Crystal & System & Theory & Remark & Result \\
\hline
BiBr$_3$(s) & layered C2/m structure, 2 f.u. per primitive cell & rev-vdW-DF2 & this method missed its lab check on differences between like compounds; melting and decomposition are ignored; this functional's sublimation energies depend on the pseudopotentials & base-10 logarithm of the vapor pressure in Pa at 25 °C -8.7; base-10 logarithm of the vapor pressure in Pa at 250 °C 1.2; base-10 logarithm of the vapor pressure in Pa at 300 °C 2.3; base-10 logarithm of the vapor pressure in Pa at 350 °C 3.2; temperature at which the vapour pressure of the solid reaches 1 Torr 565 K \\
solid Pb(C14H23)2 (C14H23 has SMILES CC(C)c1cc(C(C)C)c(C(C)C)[cH-]1) & molecular solid, P$\bar{1}$, 1 f.u. per primitive cell & r2SCAN+rVV10//rev-vdW-DF2 & the same calculation in rev-vdW-DF2 missed its lab check on differences between like compounds; melting and decomposition are ignored; a very soft mode may overstate the entropy and pressure & base-10 logarithm of the vapor pressure in Pa at 25 °C -6.6; base-10 logarithm of the vapor pressure in Pa at 125 °C 0.2; base-10 logarithm of the vapor pressure in Pa at 175 °C 2.4; base-10 logarithm of the vapor pressure in Pa at 225 °C 4.2; temperature at which the vapour pressure of the solid reaches 1 Torr 441 K \\
BiF$_5$(s) & chain structure, space group I4/m, 1 formula unit per primitive cell & PBE0-D4//rev-vdW-DF2 & the same calculation in rev-vdW-DF2 missed its lab check on differences between like compounds; melting and decomposition are ignored; the crystal's bond lengths may be wrong, to judge by measurements & base-10 logarithm of the vapor pressure in Pa at 0 °C -4.6; base-10 logarithm of the vapor pressure in Pa at 25 °C -2.9; base-10 logarithm of the vapor pressure in Pa at 50 °C -1.5; base-10 logarithm of the vapor pressure in Pa at 100 °C 0.8; temperature at which the vapour pressure of the solid reaches 1 Torr 412 K \\
solid Gd(thd)3(bipy) & hypothetical molecular crystal built by substitution into the Dy analogue's structure, P$\bar{1}$, 2 f.u. per primitive cell & r2SCAN-D4//rev-vdW-DF2 & the same calculation in rev-vdW-DF2 missed its lab check on differences between like compounds; melting and decomposition are ignored; this method overstates metal-organics' vapor pressures, on average over tenfold & base-10 logarithm of the vapor pressure in Pa at 25 °C -8.4; base-10 logarithm of the vapor pressure in Pa at 200 °C 3.2; base-10 logarithm of the vapor pressure in Pa at 250 °C 5.0; base-10 logarithm of the vapor pressure in Pa at 300 °C 6.6; temperature at which the vapour pressure of the solid reaches 1 Torr 449 K \\
solid W(C5H8N2)(CO)5 (C5H8N2 has SMILES Cn1[c-][n+](C)cc1) & molecular crystal, space group Cc, 4 formula units per primitive cell, hypothetical packing copied from the Cr analogue & rev-vdW-DF2 & this method missed its lab check on differences between like compounds; melting and decomposition are ignored; this method overstates metal-organics' vapor pressures, on average over tenfold; this functional's sublimation energies depend on the pseudopotentials & base-10 logarithm of the vapor pressure in Pa at 25 °C -1.2; base-10 logarithm of the vapor pressure in Pa at 50 °C 0.3; base-10 logarithm of the vapor pressure in Pa at 100 °C 2.6; base-10 logarithm of the vapor pressure in Pa at 150 °C 4.4; temperature at which the vapour pressure of the solid reaches 1 Torr 362 K \\